DFT results

r²SCAN+rVV10 run on (001)-oriented polar orthorhombic Hf0.5Zr0.5O2 (space group Pca2_1) between short-circuited (110)-oriented tungsten electrodes, 8 cation planes thick, ordered alloy, bcc W strained to fit the film, abrupt single-domain model, polarization counted from cubic fluorite, with 1/6 O added for each outermost cation at its top interface, polarized toward the top interface (remark: not checked against measurements) finished: Δ(E_CBM − E_F) at the top interface relative to the stoichiometric termination = -0.05 eV
RPBE on r²SCAN+rVV10 geometries run on a shorted capacitor of polar (Pca21) Hf0.5Zr0.5O2 (111) between Pt(111) electrodes, 6 cation planes thick, ordered alloy, fcc Pt strained to fit the film, abrupt single-domain model, polarization counted from cubic fluorite, with Ta in place of all the outermost cations and 1/2 O added for each outermost cation at its top interface, polarized away from the top interface (remark: not checked against measurements; an electrode reconstructed; an electrode reconstructed in the reference capacitor) finished: Δ(E_CBM − E_F) at the top interface relative to the stoichiometric termination = -0.55 eV
PBEsol on r²SCAN+rVV10 geometries run on (001)-oriented polar orthorhombic HfO2 (space group Pca2_1) between short-circuited (110)-oriented tungsten electrodes, 8 cation planes thick, bcc W strained to fit the film, abrupt single-domain model, polarization counted from cubic fluorite, with 1/2 N added for each outermost cation at its top interface, polarized away from the top interface (remark: not checked against measurements) finished: Δ(E_CBM − E_F) at the top interface relative to the stoichiometric termination = 0.06 eV
LDA on r²SCAN+rVV10 geometries run on a shorted capacitor of wurtzite Al0.67Sc0.33N (0001) between Mo(110) electrodes, 8 cation planes thick, ordered alloy with zigzag chains of the rarer cation, bcc Mo strained to fit the film, abrupt single-domain model, with Al in place of all the outermost cations at its top interface, polarized toward the top interface (remark: not checked against measurements) finished: Δ(E_CBM − E_F) at the top interface relative to the stoichiometric termination = -0.08 eV
r²SCAN+rVV10 run on a shorted capacitor of polar (Pca21) HfO2 (001) between Mo(110) electrodes, 8 cation planes thick, bcc Mo strained to fit the film, abrupt single-domain model, polarization counted from cubic fluorite, with 1/2 O added and 1/2 H added for each outermost cation at its top interface, polarized toward the top interface (remark: not checked against measurements) finished: Δ(E_CBM − E_F) at the top interface relative to the stoichiometric termination = -0.65 eV
TASK on r²SCAN+rVV10 geometries run on shorted FeCAP made of (001)-oriented Pca21 HfO2 and (111)-oriented, titanium-terminated TiN electrodes, 8 cation planes thick, rock-salt TiN strained to fit the film, abrupt single-domain model, polarization counted from cubic fluorite, with 1 O removed for each outermost cation at its top interface, polarized toward the top interface (remark: not checked against measurements; electrons in the film probably pin an interface's barrier) finished: Δ(E_CBM − E_F) at the top interface relative to the stoichiometric termination = -1.26 eV
TASK on r²SCAN+rVV10 geometries run on a shorted capacitor of polar (Pca21) Hf0.5Zr0.5O2 (001) between RuAl(110) electrodes, 8 cation planes thick, ordered alloy, CsCl-type RuAl strained to fit the film, abrupt single-domain model, polarization counted from cubic fluorite, with 1/2 H added for each outermost cation at its top interface, polarized away from the top interface (remark: not checked against measurements) finished: Δ(E_CBM − E_F) at the top interface relative to the stoichiometric termination = -0.18 eV
LDA on r²SCAN+rVV10 geometries run on ferroelectric orthorhombic (Pca2_1) Hf0.5Zr0.5O2(111) sandwiched between short-circuited Ir(111) electrodes, 6 cation planes thick, ordered alloy, fcc Ir strained to fit the film, abrupt single-domain model, polarization counted from cubic fluorite, with 1/2 H added for each outermost cation at its top interface, polarized away from the top interface (remark: not checked against measurements) finished: Δ(E_CBM − E_F) at the top interface relative to the stoichiometric termination = 0.03 eV
r²SCAN+rVV10 run on a shorted capacitor of polar (Pca21) Hf0.5Zr0.5O2 (111) between Ru(0001) electrodes, 6 cation planes thick, ordered alloy, hcp Ru strained to fit the film, abrupt single-domain model, polarization counted from cubic fluorite, with V in place of all the outermost cations and 1/2 O added for each outermost cation at its top interface, polarized toward the top interface (remark: not checked against measurements; sensitive to spin; the film became distorted at an interface) finished: Δ(E_CBM − E_F) at the top interface relative to the stoichiometric termination = 0.61 eV
r²SCAN+rVV10 run on a shorted capacitor of polar (Pca21) Hf0.5Zr0.5O2 (111) between Rh(111) electrodes, 6 cation planes thick, ordered alloy, fcc Rh strained to fit the film, abrupt single-domain model, polarization counted from cubic fluorite, with 1/2 O removed and 1/2 F added for each outermost cation at its top interface, polarized toward the top interface (remark: not checked against measurements) finished: Δ(E_CBM − E_F) at the top interface relative to the stoichiometric termination = -0.16 eV
LDA on r²SCAN+rVV10 geometries run on a shorted capacitor of polar (Pca21) Hf0.5Zr0.5O2 (001) between Si-ended CoSi2(001) electrodes, 8 cation planes thick, ordered alloy, fluorite-type CoSi2 strained to fit the film, abrupt single-domain model, polarization counted from cubic fluorite, with 1/2 O removed and 1/2 N added for each outermost cation at its top interface, polarized away from the top interface (remark: not checked against measurements; the electrode is strained by up to 5.1%) finished: Δ(E_CBM − E_F) at the top interface relative to the stoichiometric termination = 0.00 eV
TASK on r²SCAN+rVV10 geometries run on (0001)-oriented wurtzite Al0.67Sc0.33N between shorted (111)-oriented platinum electrodes, 8 cation planes thick, ordered alloy with zigzag chains of the rarer cation, fcc Pt strained to fit the film, single domain, with 1/3 O added for each outermost cation at its top interface, polarized away from the top interface (remark: not checked against measurements; an interface reacted) finished: Δ(E_CBM − E_F) at the top interface relative to the stoichiometric termination = -0.43 eV